Relaxed structures from a DFT study of an ordered monolayer of the carboxylic acid C9H18O2 (R-COOH → RCOO* + H*, R = octyl, H* on a surface anion) on bare β-Ga2O3(010)

They can include metastable forms, forms that only their symmetry keeps from distorting, and reference structures, such as a clean host or a free molecule. Many lattices were held, and may come from another functional. Learned potentials proposed many of the starting structures, and made any amorphous part.

A slab (9 C, 24 Ga, 18 H and 38 O atoms), relaxed in rev-vdW-DF2 with the first 20 atoms held:
89
Lattice="2.8843 11.8541 0 -5.7975 0 0 0 0 42" pbc="T T F"
O -4.342 0.069 1.014
O -4.298 3.641 1.036
O -1.664 3.983 1
O -1.263 7.878 1
O 1.372 8.219 1.035
O 1.416 11.791 1.014
Ga -4.383 1.8 1.404
Ga -0.049 4.481 1.366
Ga -2.877 7.38 1.366
Ga 1.456 10.06 1.404
Ga -1.458 0.983 2.488
Ga -2.792 4.064 2.471
Ga -0.135 7.796 2.471
Ga -1.469 10.877 2.488
O 0.099 5.854 2.574
O -3.025 6.006 2.574
O 0.068 2.008 2.723
O -2.979 2.07 2.684
O 0.053 9.79 2.684
O -2.995 9.852 2.723
O -1.501 0.025 4.142
O -4.236 3.873 4.146
O -1.617 4.058 4.079
O -1.331 7.816 4.074
Ga 0.003 4.919 4.219
Ga -2.946 6.938 4.216
O 1.294 7.994 4.151
O -1.427 11.824 4.151
Ga -4.48 1.887 4.289
Ga 1.56 9.973 4.263
Ga -2.798 4.011 5.594
Ga -0.163 7.838 5.583
Ga -1.487 1.016 5.711
O -3.046 2.048 5.722
O -2.976 5.933 5.743
O 0.039 5.939 5.745
O 0.115 9.811 5.742
Ga -1.45 10.869 5.735
O 0.137 1.875 5.804
O -3.054 9.962 5.793
O -1.549 3.961 7.115
O -1.396 7.929 7.132
O -4.287 3.892 7.176
O 1.38 7.991 7.205
O -1.56 0.03 7.328
Ga 1.525 9.965 7.306
Ga -0.017 4.967 7.371
Ga -2.907 6.867 7.374
O -1.396 11.811 7.371
Ga -4.563 1.922 7.452
Ga -2.857 4.116 8.477
Ga -0.071 7.734 8.466
Ga -1.504 1.254 8.762
O 0.084 2.019 8.907
O -3.029 2.296 8.851
O -2.917 5.868 8.913
O -0.001 5.991 8.89
O 0.12 9.566 8.862
O -2.981 9.889 8.87
Ga -1.307 10.742 8.868
H 2.268 10.006 9.675
O -1.897 0.133 10.326
O -1.212 11.571 10.59
H -3.337 7.666 10.834
C -2.958 0.117 11.036
H 1.299 5.458 11.122
H -0.062 7.587 11.128
H -1.149 5.279 11.16
H -2.212 2.831 11.288
H 0.193 3.142 11.508
H 1.866 9.118 11.717
C -3.823 8.019 11.759
C 0.755 5.799 12.02
C 0.627 7.322 11.957
C -0.591 5.079 12.095
C -1.786 2.827 12.31
C -0.448 3.57 12.304
H -0.767 0.911 12.372
C -2.883 0.523 12.484
H -3.138 7.79 12.593
H -3.832 1.026 12.74
C -1.662 1.383 12.813
H -2.518 3.368 12.939
H -4.423 5.53 12.899
H -1.198 5.5 12.922
H 0.135 7.695 12.876
H 0.006 11.432 13.06
H 0.073 3.388 13.266
H -1.512 1.389 13.906
